| crystal | symmetry | case | method | remark | result |
|---|---|---|---|---|---|
| reaction CoCp(CO)2* + O* → Co(CO)2* + cyclo[CH(O)CHCHCHCH]* on Co(0001) | - | - | rev-vdW-DF2 | this method puts whole depositions too far uphill | energy change of the surface reaction, each species adsorbed on its own 1.07 eV |
| gas-phase reaction SiCl2(CH3)2 + HCl → SiCl3CH3 + CH4 | - | - | PBE0-D3(BJ)//ωB97X-D3(BJ) | - | enthalpy of reaction at 298 K -84.1 kJ mol⁻¹ |
| zinc-blende GaAs | F-43m | As on Ga's site next to interstitial H, charge 0, spin 1/2, about C3v symmetry, nucleus: Ga with 4 As at 2.45 Å, 6.08 Å from the atom with the most spin, mean of 3 alike | DD-PBE0 on HSE06 geometries | this charge is never the stable one; rough, as it's sensitive to the k-mesh; the isotropic part lacks core polarization | A_iso(⁶⁹Ga) 11.7 MHz; Ga-69 dipolar hyperfine constant A_dip (A∥ = A_iso + 2A_dip) 1.36 MHz |
| a Si dangling bond (backed by three Si) near the interface of HfSiO4 on Si(001) | - | 0.6 Å into the Si from interface 1, the upper (001) face of Si against HfSiO4, total charge 0, reaction: among the atoms of Si• + HCl, a step that breaks Cl-H and forms Si-H | LC-ωPBE | one path at one site in one model; a more direct path may be much lower; not checked against measurements | activation energy of the forward reaction 0.25 eV |
| F out-diffusion at the Ti(0001) surface | - | θ_F = 1.9 nm⁻², IS: lowest subsurface minimum at depth ≤ 2.15 Å, FS: lowest on-surface minimum | BEEF-vdW + harmonic transition-state theory on rescaled rev-vdW-DF2 geometries and vibrations | not checked against measurements; magnetic, but relaxed without spin | common logarithm of the first-order rate constant (s⁻¹) at 200 °C 11.5; common logarithm of the first-order rate constant (s⁻¹) at 300 °C 11.8; common logarithm of the first-order rate constant (s⁻¹) at 400 °C 12.0 |
| bare GaN(10-10) surface | - | surface N atom (bonded to 3 Ga, and to O of the adsorbate; 0.1 Å below the adsorbate-free surface's top heavy atom) beside intact adsorbed O2, adsorbate coverage of 1.01 per nm² | PBEsol ΔSCF on r²SCAN+rVV10 geometries | its lab check passed, but had no case like this | EB(N 1s) (adsorbate-free surface E_vac = 0, calibrated to one experimental line) 403.48 eV; ΔBE(N 1s) vs. the substrate peak 1.40 eV |
| polar orthorhombic HfO2 | No. 29 | Ti_Hf, charge -2, spin 1, about C1 symmetry, nucleus: O with 3 Hf at 2.11 to 2.17 Å and 1 Ti at 2.19 Å, 2.19 Å from the atom with the most spin | r²SCAN on HSE06 geometries | the electron may be partly the host's own | ¹⁷O quadrupolar coupling constant CQ -1.35 MHz; spin density integrated over the atom's Voronoi cell 0.030 electrons |
| bare Cu(111) | - | N atom (bonded to 2 C and Sb) of intact adsorbed Sb(NMe2)3, coverage 1.14 per nm² | r²SCAN+rVV10 | - | N–C bond length 1.44 Å; N–Sb bond length 2.04 Å; z coordinate relative to the highest non-hydrogen atom of the slab without adsorbate 3.7 Å |
| 2H-MoTe2 (P63/mmc) with 6.25% of the Te atoms replaced by N (1.6×10²¹ cm⁻³) | - | layered crystal in bulk form, neutral dopant superlattice, r2SCAN+rVV10 cell parameters of the undoped host, SOC excluded | LAK on r²SCAN+rVV10 geometries | not checked against measurements; one dopant per cell can't show mixed charge states | free-carrier-to-dopant ratio n_free/N_dop (carriers in host bands) 0.00 |
| bare β-Si3N4(0001) | - | etch step Br2(g) → Br (on 1 N and 1 Si) + Br (on 1 Si) (Br2 breaking its Br-Br bond), 1.50 nm² cell | r²SCAN+rVV10 | the surface is metastable, as it has a lower form | scissile Br–Br bond length in the transition-state geometry 2.37 Å |
| ScF3(100) at its fivefold site | - | reaction Sc* + 3 F* + PEt3(g) → Sc vacancy + ScF3(PEt3)(g) at a top Sc atom (originally bonded to 5 F), cell area 1.62 nm² | rev-vdW-DF2//r²SCAN+rVV10 | not checked against measurements; includes a rearrangement of the surface; the vacancy's form may be peculiar to r2SCAN+rVV10 | energy of the overall reaction per atom removed 3.66 eV |
| monoclinic (P21/c) ZrO2 with Ca on 6.25% of the cation sites and compensating vacancies on 3.12% of the O sites | - | clamped to the polar phase's (001) plane at 0% biaxial strain, in its own lowest orientation, one quasi-random Zr30Ca2O62 cell | r²SCAN+rVV10 | - | volume per cation site 35.16 Å^3; average biaxial film stress σf (compressive negative) -1.9 GPa |